Simulation summary

NaBeTiTe3 (space group P21/m, No. 11) was studied in r2SCAN+rVV10, where its magnitude of the Ti spin magnetic moment with spin-orbit coupling equals 0.91 μ_B and its spin contribution to the total magnetic moment with SOC equals 1.00 μB per formula unit.

Na2AcPuTe4 (space group P2/m, No. 10) was studied in r2SCAN+rVV10, where its magnitude of the Pu spin magnetic moment with spin-orbit coupling equals 4.80 μ_B and its spin contribution to the total magnetic moment with SOC equals 4.87 μB per formula unit.

CeTh5N6 (space group C2/m, No. 12) was studied in DFT (r2SCAN), where its magnitude of the Ce spin magnetic moment with spin-orbit coupling equals 0.67 μ_B.

K2AcPuO6 (space group P21/c, No. 14) was studied in r2SCAN+U, where its magnitude of the Pu spin magnetic moment with spin-orbit coupling equals 1.17 μ_B.

Within DFT (r2SCAN), Ni2IrGe (space group P4/mmm) is found to have a magnitude of the Ni spin magnetic moment with spin-orbit coupling of 0.44 μ_B and a spin contribution to the total magnetic moment with SOC of 0.87 μB per formula unit.

Within r2SCAN+U, NaBaNpCl6 (space group P-31c, No. 163) is found to have a magnitude of the Np spin magnetic moment with spin-orbit coupling of 3.58 μ_B and a spin contribution to the total magnetic moment with SOC of 3.88 μB per formula unit.

Ca6NpO8 (space group Fm-3m) was studied in r2SCAN+U, where its magnitude of the Np spin magnetic moment with spin-orbit coupling equals 2.44 μ_B and its spin contribution to the total magnetic moment with SOC equals 2.86 μB per formula unit.

Ca2CuO2I2 (space group I4/mmm, No. 139) was studied in r2SCAN+rVV10, where its magnitude of the Cu spin magnetic moment with spin-orbit coupling equals 0.50 μ_B.

Within r2SCAN+U, CsKUF6 (space group P312, No. 149) is found to have a magnitude of the U spin magnetic moment with spin-orbit coupling of 1.57 μ_B and a spin contribution to the total magnetic moment with SOC of 1.90 μB per formula unit.

Within r2SCAN+U, BaSrCu3AmO7 (space group Pmm2, No. 25) is found to have a magnitude of the Am spin magnetic moment with spin-orbit coupling of 4.85 μ_B.

CmTiO3 (space group Pnma) was studied in r2SCAN+U, where its absolute local spin moment on curium including SOC equals 6.17 μ_B, its magnitude of the Ti spin magnetic moment with spin-orbit coupling equals 0.65 μ_B and its spin contribution to the total magnetic moment with SOC equals 5.83 μB per formula unit.

Ba2MnHfTe5 (space group Cmc21, No. 36) was studied in r2SCAN+rVV10, where its magnitude of the Mn spin magnetic moment with spin-orbit coupling equals 4.23 μ_B.

HgVCl3 (space group P-1, No. 2) was studied in r2SCAN+U+rVV10, where its magnitude of the V spin magnetic moment with spin-orbit coupling equals 1.93 μ_B and its spin contribution to the total magnetic moment with SOC equals 2.20 μB per formula unit.

LaCuTa2O7Br (space group P4/mmm, No. 123) was studied in DFT (r2SCAN), where its magnitude of the Cu spin magnetic moment with spin-orbit coupling equals 0.55 μ_B.

Within DFT (r2SCAN), MnRh3Ir12 (space group P4/mmm, No. 123) is found to have a magnitude of the Mn spin magnetic moment with spin-orbit coupling of 3.40 μ_B.

Within DFT (r2SCAN), HfMn3P2 (space group C2/m) is found to have a magnitude of the Hf spin magnetic moment with spin-orbit coupling of 0.09 μ_B and a spin contribution to the total magnetic moment with SOC of 3.10 μB per formula unit.